| crystal | symmetry | method | lowest zone-center optical phonon frequency (negative if imaginary) [1/cm] | isotropic average of the lattice thermal conductivity tensor at 300 K [W/(m·K)] | lattice thermal conductivity perpendicular to the c axis at 300 K [W/(m·K)] | κL along the c axis at 300 K [W/(m·K)] | average κL at 300 K (isotopically pure) [W/(m·K)] |
|---|---|---|---|---|---|---|---|
| tetragonal Ca4AsPO | I4mm | PET-OMat-S+D3(BJ) (machine-learned potential) | 103.7 | 2.217 | 2.501 | 1.652 | 2.230 |